First-principles data

Crystal & Space group & Case & Method & Largest lasting moment of a d shell in the paramagnet [μB] & Largest instantaneous moment of a d shell [μB] \\
\hline
manganese monoboride & Cmcm & Sc-on-Mn substitution (Sc(Mn)), 1/12 substitution & PBEsol+DMFT & 1.468 & 2.358 \\